First-principles data

We ran DFT-HSE06 on SnHgS2 in P3m1 (remark: doubtful: it relaxed to a cell whose proportions differ from the given one's by over 8%) and found that its cell volume per atom is 30.3 Å³ per atom.